Calculations on Rh6LaP4 (P-6, No. 174) with DFT (r2SCAN) yield a net magnetic moment of 0.00 μB/atom. Calculations on BaSi (Cmcm) with DFT-PBE yield a net magnetic moment of 0.00 μB/atom. With DFT (r2SCAN), we obtain for Zr2Ir3Ga (P63/mmc) a net magnetic moment of 0.00 μB/atom. Calculations on Al4GeAs2I2 (C222_1, No. 20) with r²SCAN+rVV10 yield a net magnetic moment of 0.00 μB/atom.